GW (G0W0 from PBE) gives cubic perovskite TaAgO3 ((001) in-plane biaxial strain of -3%, no out-of-plane cell relaxation) a theoretical smallest direct gap of 3.672 eV.
SevenNet-0 (machine-learned potential) predicts that HfW2N3 (hafnium tungsten nitride) (#10) (at p = 10 GPa) (remark: doubtful: it relaxed to a cell whose proportions differ from the given one's by over 8%) has a volume of 10 Å³/atom.